Q: What does DFT-r2SCAN give for Au2IrO3 [C2/m]?
A: The formation energy per atom is -0.36 eV/atom.

Task: estimate the r²SCAN+rVV10 result for SnTeO4 [Cmcm].
Answer: formation energy per atom -1.43 eV/atom

Q: What does r²SCAN+U give for Re<sub>2</sub>TcO<sub>6</sub> [P-31m, no. 162]?
A: The formation energy per atom is -1.66 eV/atom.

Task: estimate the DFT-r2SCAN result for Sm<sub>5</sub>Co<sub>7</sub>BH<sub>9</sub> [P4/nmm, no. 129].
Answer: formation energy per atom -0.49 eV/atom

Task: estimate the DFT-r2SCAN result for CsK2LiGe4 [Pnma].
Answer: formation energy per atom -0.34 eV/atom

Task: estimate the DFT-r2SCAN result for Y<sub>2</sub>Co<sub>3</sub> [Cmce, no. 64].
Answer: formation energy per atom -0.12 eV/atom

Q: What does r²SCAN+rVV10 give for MoSe<sub>3</sub> [P2<sub>1</sub>, no. 4]?
A: The formation energy per atom is -0.55 eV/atom.

Task: estimate the DFT-r2SCAN result for Au2RuO6 [P21/m].
Answer: formation energy per atom -0.41 eV/atom